DFT results

Cd2Sn2SbAs3 (space group C2, #5), 300 K by r2SCAN+rVV10 -> phonon thermal conductivity in the a direction inside one 100 nm grain 2.3 W m⁻¹ K⁻¹, intragrain lattice thermal conductivity along b for a grain size of 100 nm 2.4 W m⁻¹ K⁻¹, intragrain lattice thermal conductivity along c for a grain size of 100 nm 2.6 W m⁻¹ K⁻¹
NiAu2F8 (space group P21/c, #14), 300 K by r2SCAN+U -> ω at 50% κ_ph accumulation (100 nm grains) 43 1/cm, ω at 90% κ_ph accumulation (100 nm grains) 155 1/cm
MoP2O8 (space group P21212) by r2SCAN and r2SCAN+rVV10 -> optical dielectric constant 2.97, lattice contribution to the static dielectric constant 3.39, n 1.72, Δn 0.085, below-gap reflectance 0.071, electronic dipole polarizability 12.9 Å³ per formula unit
Ca2BiVO6 (space group Cmc21), at 300 K by r2SCAN meta-GGA -> ω at 50% κ_ph accumulation (100 nm grains) 49 1/cm, ω at 90% κ_ph accumulation (100 nm grains) 370 1/cm
Ge2SeS (space group R3m, #160) by r2SCAN+rVV10 and r2SCAN (remark: signs depend on the cell's orientation) -> piezoelectric coefficient d15 17.1 pC/N, piezoelectric coefficient d22 -12.0 pC/N, piezoelectric coefficient d31 -21.4 pC/N, piezoelectric coefficient d33 95.2 pC/N
C54-TiSi2 by r2SCAN meta-GGA -> rms displacement of Ti along the a axis at 298 K 0.052 angstrom, root-mean-square displacement of titanium atoms along b at 298 K 0.059 angstrom, root-mean-square displacement of titanium along the c axis at 298 K 0.053 angstrom, rms displacement of Si along the a axis at 298 K 0.069 angstrom, root-mean-square displacement of silicon atoms along b at 298 K 0.077 angstrom, root-mean-square displacement of silicon along the c axis at 298 K 0.064 angstrom
SrSn3S4 (space group Pm, #6) by r2SCAN+rVV10 -> mean on-site interatomic force constant (IFC) for Sr 73 N/m, mean on-site interatomic force constant (IFC) for Sn 86 N/m, mean on-site interatomic force constant (IFC) for S 84 N/m
stannite CuZn2InS4 (space group I-42m) by r2SCAN meta-GGA -> average phonon frequency of the Cu atoms 114 1/cm, average phonon frequency of the Zn atoms 146 1/cm, average phonon frequency of the In atoms 128 1/cm, average phonon frequency of the S atoms 271 1/cm